{"formula": "MoSe8Ta3", "case": "isolated sheet", "xc": "r²SCAN", "remark": "doubtful: it includes the strain energy of another functional's geometry", "formation energy [eV per atom]": -0.8}